{"formula": "NaAlSi", "sg": "P4/nmm", "case": "neutral Na vacancy, 24-atom cell, from the pure elements", "xc": "DFT (r2SCAN)", "remark": "doubtful", "energy of formation [eV]": 1.2}
{"formula": "K5AuP2", "sg": "P6_3/mmc", "case": "substitutional Rb on the K site (next to 7 K and 4 P), 1 out of 30", "xc": "WC", "remark": "doubtful: it includes the strain energy of another functional's geometry", "substitutional energy [eV]": 0.0}
{"formula": "Al1 In3 P2 Sb2", "sg": "Amm2", "xc": "DFT-PBEsol", "ΔEf [eV atom⁻¹]": -0.1}
{"formula": "MgTiPdIn", "sg": "P4mm", "xc": "DFT (r2SCAN)", "unit cell dimension a [Å]": 3.100, "unit cell dimension c [Å]": 7.562}
{"formula": "Sr2ZnWO6", "sg": "I4/m", "case": "(100) surface, 11.1 Å film", "xc": "hybrid DFT (HSE06)", "electron affinity [eV]": 2.5}
{"formula": "Ag3 Ti2", "sg": "P4/nmm", "xc": "rMS-RPBEl", "electronic DOS in a window of about ±0.2 eV centered on the Fermi energy [states/eV per atom]": 0.450, "spin polarization near EF [%]": 7.97, "largest single-site spin moment (m_max) [Bohr magnetons]": 0.567}
{"formula": "Pt3 Se10 Zr2", "sg": "P-3m1", "case": "neutral missing Zr atom (VZr), 45-site supercell, all Δμ = 0 relative to the elemental phases", "xc": "rVV10", "energy of formation [eV]": 6.1}
{"formula": "FeCoAl", "sg": "P3m1", "case": "neutral Al-on-Co antisite (14-fold site), 36-atom cell", "xc": "mBEEF", "electronic DOS in a window of about ±0.4 eV centered on the Fermi energy [states/eV per atom]": 0.594, "spin polarization near EF [%]": -26.25, "net spin magnetisation per cell [Bohr magnetons]": 35.61, "largest single-site spin moment (m_max) [Bohr magnetons]": 2.762}
{"formula": "Mg2SiO4", "sg": "P-3m1", "xc": "PBEsol0", "bulk modulus [GPa]": 129, "experiment": "Mg2SiO4 (Pnma): bulk modulus = 127 GPa"}
{"formula": "CsBaIrH6", "sg": "F-43m", "case": "neutral Cs vacancy, 72-atom cell, from the pure elements", "xc": "DFT (r2SCAN)", "remark": "doubtful: it includes the strain energy of another functional's geometry", "energy of formation [eV]": 3.5}
{"formula": "Al3 N4 Ti1", "sg": "I4/mmm", "case": "(100) slab, 8.2-Å-thick slab", "xc": "HSE03", "remark": "doubtful: it includes the strain energy of another functional's geometry", "surface energy γ [J m-2]": 1.4}
{"formula": "Co1 In8", "sg": "P31m", "case": "neutral missing In atom (VIn) (next to 2 Co and 8 In), 27-site supercell", "xc": "r²SCAN+rVV10", "electronic DOS in a window of about ±0.4 eV centered on the Fermi energy [states/eV per atom]": 0.525}